Simulation summary

Compound; Symmetry; System; Method; Remark; Result
4H-silicon carbide; #186; cobalt-on-silicon substitution (CoSi), hexagonal Si site, spin moment 1 μB in charge state 0 and 2 μB in charge state -1, metastable in charge state -1; HISS; -; "mass-weighted structural difference ΔQ = (Σ mi ΔR_i²)^½ between charge states 0 and -1 0.80 amu^½ Å; largest atomic displacement between the 0 and -1 charge states 0.06 Å"
Al(Me-AMD)I2 adsorbed on Al/Ir-terminated IrAl(110); -; Me-amd: N,N'-dimethylacetamidinate; rev-vdW-DF2; "an adsorbate has partly split; some starts fell apart, so it may be short-lived"; "d(Al_ads–Ir_surf), shortest 2.38 Å; nearest-neighbour distance from adsorbate Al to surface Al 2.94 Å; d(N_ads–Al_surf), shortest 2.01 Å; d(N_ads–Ir_surf), shortest 2.28 Å; d(I_ads–Ir_surf), shortest 2.81 Å; d(I_ads–Al_surf), shortest 3.08 Å"
β-silicon nitride; #176; complex of a carbon-on-nitrogen substitution and a phosphorus-on-silicon substitution (CN–PSi), q = +1, S = 1/2, 3-fold coordinated N site with a mean Si–N distance of 1.73 Å, approximate Cs symmetry; PBEsol on HSE06 geometries; -; "total spin population on the C atoms 0.61 electrons; total spin population on the N atoms 0.32 electrons; total spin population on the P atoms 0.03 electrons; total spin population on the Si atoms 0.04 electrons"
aqueous oxidation of the Si-H bond of Si(OSiH3)(SiH3)(OH)-H (a cluster model of silicon with oxygen) by H2O2; -; multistep oxidation in 1 M etchant with 3 extra explicit solvent waters; LC-ωPBE-D3(BJ)/SMD//B3LYP-D4; this method missed its lab check; "Gibbs free energy of activation ΔG‡ at 25 °C for the greatest climb from the reactants or any previously reached minimum 136.7 kJ/mol; decadic logarithm of the Eyring–Polanyi rate per bond in s⁻¹ at 25 °C with etchant at 1 mol dm⁻³ -11.2"
pristine Ru(0001); -; "RuO4 adsorbed on a full inhibitor layer of hexafluoroacetylacetone (enol) (bound by Hhfac → C5HO2F6* + ½ H2; 2.5 per nm²), lateral cell area: 1.57 nm²"; optB88-vdW//r²SCAN+rVV10; "not checked against measurements; it binds more strongly between the inhibitors"; molecular E_ads, negative for exothermic adsorption -0.38 eV
gas-phase dissociative electron attachment e⁻ + Hdmamp → dmamp + H⁻; -; parent molecule: 1-dimethylamino-2-methyl-2-propanol, dmamp: 1-dimethylamino-2-methyl-2-propoxyl radical; r²SCAN-D4//ωB97X-D3(BJ); not checked against measurements; thermochemical threshold at 0 K 3.37 eV
gas-phase dissociation Te(iPr)F → TeF + iPr; -; -; CCSD(T)//ωB97X-D3(BJ); not checked against measurements; energy required to break the bond at T = 0 K 2.18 eV
pristine W(110); -; "reaction Hf(MeCp)2Me(OMe) → Hf(MeCp)2(OMe)* + Me* (Hf(MeCp)2Me(OMe) = methoxo(methyl)bis(methylcyclopentadienyl)hafnium) at a full inhibitor layer of acetylacetone (enol) (bound by Hacac → C5H7O2* + ½ H2; 2.7 per nm²), lateral cell area: 1.48 nm²"; rev-vdW-DF2//r²SCAN+rVV10; "not checked against measurements; the inhibitors move aside, over an unknown barrier"; energy of the adsorbed products relative to the separated reactants 1.02 eV
zinc-blende GaSb; F-43m; interstitial P; DD-RSH-CAM; "an unsure finite-size correction; not converged with the cell's size; a lower state may be missing; a charge may not be stable; this method missed its lab check on levels"; "ZPL (e⁻ capture at q = 0) 0.56 eV; E_rel (e⁻ capture at q = 0) 0.19 eV; mean phonon energy ħω for electron capture at q = 0 22 meV; lower bound to the Huang-Rhys S factor for electron capture at a centre in charge state 0 8.9; classical electron capture barrier ΔEb (initial charge 0) 0.17 eV; luminescence band maximum for radiative capture of an electron by the defect with charge 0 0.36 eV"
4-layer stack of GaS in AbbA BccB AbbA BccB stacking; -; stacking written from the bottom layer up, anion sites capitalized; r²SCAN+rVV10; -; "distance between neighboring atomic planes at the interface of layers 1 and 2 from the bottom 3.186 Å; distance between neighboring atomic planes at the interface of layers 2 and 3 from the bottom 3.180 Å; distance between neighboring atomic planes at the interface of layers 3 and 4 from the bottom 3.186 Å"
clean (110)-oriented NiAl surface; -; "C atom (bonded to H, 2 C and Hf; one of 5 alike) of intact adsorbed HfCp(NMe2)3, adsorbate coverage of 1.08 per nm²"; r²SCAN on r²SCAN+rVV10 geometries; -; "Q_Bader of C (ground state) -0.27 e; initial-state C 1s CLS range over like atoms (max − min) 0.30 eV"
amorphous SiO2 with 4.1 OH per 100 Å² of surface; -; "reaction [C4H10O2Si]H* + RuO4 → [C4H10O2Si]ORuO2(OH)* at a full inhibitor layer of butyltrihydroxysilane (bound by Si(nBu)(OH)3 + H* → SiC4H11O2* + H2O; 2.8 per nm²), 1.45 nm² slab cell, gas phase at 10 Pa"; transition-state theory on HSE06-D3(BJ)//r²SCAN+rVV10; "not checked against measurements; one patch of a glass that a learned potential made; the product can fall back, so it assumes a further step that takes 1 s; the slab has a lower form; with estimated vibrations"; "base-10 logarithm of the per-site net rate in s⁻¹ at 150 °C, assuming no competing reactions -7.4; base-10 logarithm of the per-site net rate in s⁻¹ at 250 °C, assuming no competing reactions -5.8; base-10 logarithm of the per-site net rate in s⁻¹ at 350 °C, assuming no competing reactions -4.7"
ZrO2, tetragonal, S.G. P42/nmc, 37.5% of cation sites occupied by Sn; -; fully relaxed, single Zr20Sn12O64 SQS; r²SCAN+rVV10; -; "⟨Z*⟩ of Sn 4.40 e; ⟨Z*⟩ of Zr 5.33 e; ⟨Z*⟩ of O -2.49 e"
the gas-phase reaction SnH3(OiPr) → SnH3 + OiPr; -; -; r²SCAN-D4//PBE0-D3(BJ); not checked against measurements; bond dissociation enthalpy, ΔH_298 304.1 kJ/mol
tetragonal (P42/nmc) ZrO2 with La on 3.12% of the cation sites, Gd on 3.12% of the cation sites and compensating vacancies on 1.56% of the O sites; -; stress-free, one quasi-random Zr30LaGdO63 cell; r²SCAN+rVV10; this method missed its lab check; energy above the polar orthorhombic phase (Pca2_1) 0.7 meV per formula unit
amorphous MgAl2O4 network; -; reaction Al-O + H2O → Al-OH + H-O of one molecule with one Al-O bond, at the saddle point for one 1.83 Å bond chosen for a low-lying saddle, Al under attack bound to 4 O, departing O bound to 3 Al at 112° and 131° from the bond; r²SCAN+rVV10; "a learned potential made the glass; other bonds change too"; "partial charge of the attacked aluminum from Bader analysis 2.50 e; Bader charge of the leaving oxygen -1.62 e; Bader effective charge of the O atom originating from the molecule -1.46 e; Bader charge of the transferred hydrogen 0.68 e"